At the r²SCAN+rVV10 level, Nb2NiSe4 in P-3m1 shows an exfoliation energy of 26.0 meV/Å².